Computed values

At the r2SCAN+rVV10 level, interstitial F at the coincidence interface of Si-terminated CoSi2(111) with two sheets of graphene (solute coverage of one atom per 1.10 nm², surface unit cells matched 3:7, relative rotation 10.9°, 0.1% and 0.1% strain on graphene) (remark: not checked against measurements; an idealized interface, with no sites tried inside the graphene) shows a free-surface segregation energy from its most stable form, which pushes one Co off its site into an interstice, in bulk CoSi2 (negative if bound) (solute on the CoSi2 fracture surface) of -3.17 eV.